CrCo2Ge (Fm-3m), -3% biaxial strain in the (110) plane
functional: PET-OMat-S (machine-learned potential)
energy relative to the unstrained cell: 26.49 meV/atom
mean in-plane stress, positive in tension: -12.65 GPa

rhombohedral FeHfF6 (R-3, rhombohedral)
functional: vdW-DF-cx
density of states within about 0.2 eV of the Fermi level: 0.928 states/eV per atom
spin polarisation near the Fermi level: -100 %
largest spin moment on one atom: 3.661 μB

mu-W6Fe7
functional: HSE06
net magnetic moment: 1.45 μB per atom

cubic Pd3Al (Pm-3m, cubic)
functional: BEEF-vdW
density of states within about 0.2 eV of the Fermi level: 0.802 states/eV per atom
mean Fermi velocity: 3.410 10⁵ m/s
shear modulus (Hill average): 49.22 GPa
Young's modulus (Hill average): 133.1 GPa
elastic constant C11: 183.3 GPa
elastic constant C12: 133.7 GPa

rhombohedral CaS2C2O6F6 (R-3, rhombohedral), +1.2% equibiaxial strain in (0001)
functional: r2SCAN+D3(BJ)
remark: doubtful
hole mass (harmonic mean over directions): 6.047 m_e

monoclinic Se2S (C2, monoclinic)
functional: rev-vdW-DF2
remark: doubtful: it relaxed to a cell whose proportions differ from the given one's by over 8%
mean electron effective mass: 0.21 electron masses

monoclinic C5FeSe5 (C2/c, monoclinic)
functional: HSE06
mean electron effective mass: 2.80 electron masses

rhombohedral CaCu2Al (R-3m, rhombohedral), in the unit cell of BaCu2Al
functional: PBEsol
density of states within about 0.2 eV of the Fermi level: 0.478 states/eV per atom
mean Fermi velocity: 7.157 10⁵ m/s
shear modulus (Hill average): 18.45 GPa
Young's modulus (Hill average): 45.99 GPa
elastic constant C11: 118.9 GPa
elastic constant C12: 32.72 GPa

monoclinic Ni3GeSe4 (Pc, monoclinic)
functional: vdW-DF2
remark: doubtful: it includes the strain energy of another functional's geometry
formation energy: -0.13 eV per atom

monoclinic Na3CrH6 (C2/m, monoclinic), -0.5% equibiaxial strain in (001)
functional: HSE06+BSE
median energy of the optical transitions: 6.080 eV

HgCu5 (P-62m)
functional: PBEsol
bulk modulus: 147 GPa

M'-YTaO4 (P2/c)
functional: PBEsol
remark: without LO-TO splitting
highest zone-center phonon frequency: 803 cm⁻¹
measured: highest zone-centre phonon = 818 cm⁻¹ (M' (modified monoclinic), powder, Raman-active modes only, Raman spectroscopy)

AgAlS2 (Amm2)
functional: r2SCAN
computed band gap: 0.29 eV
measured: AgAlS2 (chalcopyrite, I-42d): band gap = 3.13 eV

orthorhombic LaRuMnSi2 (F222, orthorhombic)
functional: r2SCAN
net magnetic moment: 0.62 μB per atom

rhombohedral PtNi3S6 (R3, rhombohedral)
functional: MS1
remark: doubtful: it includes the strain energy of another functional's geometry
formation energy: -0.23 eV per atom

KNdO2 (R-3m), +1.5% biaxial strain in the (10-10) plane
functional: PBEsol
density of states within about 0.2 eV of the Fermi level: 1.129 states/eV per atom
mean Fermi velocity: 0.857 10⁵ m/s
spin polarisation near the Fermi level: 100 %
largest spin moment on one atom: 2.843 μB
energy relative to the unstrained cell: 3.200 meV/atom
mean in-plane stress, positive in tension: 2.198 GPa

hexagonal Mo3VSe8 (P-6m2, hexagonal)
functional: LDA
remark: doubtful: it includes the strain energy of another functional's geometry
formation energy: -0.72 eV per atom

Zr4Pt7Ge6 (Im-3m), at 5 GPa
functional: PET-OMAD-S (machine-learned potential)
volume: 16.1 Å³ per atom

ScNi3Ga2 (P63/mmc), -2% uniaxial strain along [0001]
functional: PBEsol
volume: 13.1 Å³ per atom

V3Cr2 (R-3m)
functional: SevenNet-l3i5 (machine-learned potential)
shear modulus (Hill average): 44.54 GPa
Young's modulus (Hill average): 125.0 GPa
elastic constant C11: 284.4 GPa
elastic constant C12: 190.7 GPa
elastic constant C13: 185.0 GPa
elastic constant C33: 260.2 GPa

orthorhombic CoAg3Ti3Al (C222, orthorhombic)
functional: PBEsol+DMFT
largest lasting moment of a d shell in the paramagnet: 0.529 μB
largest instantaneous moment of a d shell: 1.736 μB
mass enhancement of the quasiparticles: 1.436

cubic CaAu4Sn (F-43m, cubic)
functional: HSE06
computed band gap: 0.00 eV

monoclinic Cu2SiTe3 (Cm, monoclinic)
functional: PBEsol
computed band gap: 0.00 eV

monoclinic C5H5ClISb (P21/m, monoclinic)
functional: DD-r2SCANH
computed smallest direct gap: 2.940 eV